At the vdW-DF-cx level, tetragonal strontium nickel germanide (SrNiGe3) in I4mm shows a density of electronic states g(E) within roughly 0.4 eV on either side of the Fermi level of 0.339 states/eV per atom.

According to optB88-vdW, rhombohedral palladium selenide (Pd3Se2) in R3 has a density of electronic states g(E) within roughly 0.4 eV on either side of the Fermi level of 0.399 states/eV per atom.

At the DFT (r2SCAN) level, the neutral Ru self-interstitial (Ru_i) in tetragonal strontium zirconium ruthenium oxide (Sr3Zr2RuO9) in P4/mmm (30-atom supercell) shows a density of electronic states g(E) within roughly 0.4 eV on either side of the Fermi level of 0.220 states/eV per atom, a near-EF spin polarization of -86.50 %, a M_tot per cell of 4.08 Bohr magnetons and a largest single-site spin moment (m_max) of 1.079 Bohr magnetons.

According to N12, Mg at the In position (Mg_In) (site 1 of 2) in tetragonal CaIn6Sn intermetallic in P4/mmm (1/24 substitution) (remark: doubtful) has a density of electronic states g(E) within roughly 0.4 eV on either side of the Fermi level of 0.431 states/eV per atom.

According to BLYP, monoclinic ordered CaMg0.5Zn0.5Bi2 in C2 (remark: doubtful) has a density of electronic states g(E) within roughly 0.4 eV on either side of the Fermi level of 0.163 states/eV per atom.

At the DFT (PBEsol) level, Fe at the Co position (Fe_Co) (8-fold site) in tetragonal cobalt gallium germanide (Co4Ga3Ge) in P4/mmm (1/16 substitution) shows a density of electronic states g(E) within roughly 0.4 eV on either side of the Fermi level of 0.578 states/eV per atom, a M_tot per cell of 5.057 Bohr magnetons and a largest single-site spin moment (m_max) of 0.591 Bohr magnetons.

At the r²SCAN+SOC level, Cd at the Al position (Cd_Al) in Nb2AlC MAX phase in P6_3/mmc (12.5% Cd doping) shows a density of electronic states g(E) within roughly 0.4 eV on either side of the Fermi level of 0.364 states/eV per atom.

According to TM, a neutral W-on-Ru antisite in NbWRuCo5 in Pmm2 (32-atom cell) has a density of electronic states g(E) within roughly 0.4 eV on either side of the Fermi level of 0.842 states/eV per atom.

According to optB86b-vdW, neutral B on the As site (B_As) in monoclinic B3NPAs in Cm (24-atom supercell) has a density of electronic states g(E) within roughly 0.4 eV on either side of the Fermi level of 0.099 states/eV per atom.

At the HSE12s level, a neutral Ti vacancy (site 2 of 5) in Ti12ZnGa3 in P4/mmm (32-atom cell) shows a density of electronic states g(E) within roughly 0.4 eV on either side of the Fermi level of 0.800 states/eV per atom.

According to TM, the neutral C interstitial (C_i) in tetragonal barium iridium boride (BaIr2B2) in I4/mmm (25-atom supercell) has a density of electronic states g(E) within roughly 0.4 eV on either side of the Fermi level of 0.328 states/eV per atom.

According to DFT (PBEsol), Cu substituting for Co in CoNi in R-3m (25% Cu) has a density of electronic states g(E) within roughly 0.4 eV on either side of the Fermi level of 1.188 states/eV per atom, a near-EF spin polarization of -57.78 %, a M_tot per cell of 7.042 Bohr magnetons and a largest single-site spin moment (m_max) of 1.652 Bohr magnetons.

At the DFT-LDA level, Y at the Zr position (Y_Zr) in tetragonal zirconium silicide (Zr2Si) in I4/mcm (6.25% Y doping) shows a density of electronic states g(E) within roughly 0.4 eV on either side of the Fermi level of 0.695 states/eV per atom.

According to DFT-LDA, Sb at the Sn position (Sb_Sn) (next to 4 Sn and 2 Te) in tetragonal tin telluride (Sn3Te) in P4/mmm (1/24 substitution) has a density of electronic states g(E) within roughly 0.4 eV on either side of the Fermi level of 0.454 states/eV per atom.

At the DFT (PBEsol) level, neutral Ti on the Zn site (Ti_Zn) (next to 1 Ti, 6 Zn and 7 Zr) in orthorhombic Zr5TiZn6 intermetallic in Cmmm (36-atom supercell) shows a density of electronic states g(E) within roughly 0.4 eV on either side of the Fermi level of 0.762 states/eV per atom.

At the DFT (PBEsol) level, trigonal Nb2Mo2CN3 in P3m1 shows a density of electronic states g(E) within roughly 0.4 eV on either side of the Fermi level of 0.413 states/eV per atom.